Calculated properties

Q: What does PBEsol on HSE06 geometries give for Ir on Ga's site in zinc-blende GaAs in F-43m (charge +1, spin 1/2, about C3v symmetry, nucleus: Ir with 4 As at 2.38 to 2.40 Å, part of the defect and with the most spin) (remark: transition-metal guests' couplings missed their lab check; sensitive to the k-mesh; much of the isotropic part may be the PAW potential's error; the PAW potential made test molecules' isotropic parts too large; the orbital term is left out, and may be large; the isotropic part lacks core polarization)?
A: The isotropic hyperfine constant a_iso of iridium-193 is -8.68 MHz.

Q: What does ωB97X-D3(BJ) give for the W(CH3)5(OH) + H2O → W(CH3)4(OH)2 + CH4 protolysis transition state in the gas phase (singlet PES)?
A: The length of the breaking W–C bond is 2.46 Å, the Mayer bond order for the W-C bond being cleaved is 0.58, the length of the breaking H–O bond is 1.23 Å, the Mayer bond order for the H-O bond being cleaved is 0.47, the W-O distance (forming bond) is 2.22 Å and the Mayer bond order of the forming W-O bond is 0.51.

Task: estimate the DD-RSH-CAM result for Fe on Zn's site in zinc-blende ZnS in F-43m (remark: this method missed its lab check on levels).
Answer: emission linewidth at room temperature for electron capture by the +1 charge state 0.36 eV

Task: estimate the PW6B95-D3(BJ)//ωB97X-D3(BJ) result for the reactant complex of the gas-phase protolysis Ir(cod)Cp + HCl → Ir(cod)Cl + CpH (singlet; cod: 1,5-cyclooctadiene) (remark: not checked against measurements).
Answer: H(298 K) − ΣH(free reactants, 298 K) -30.2 kJ mol⁻¹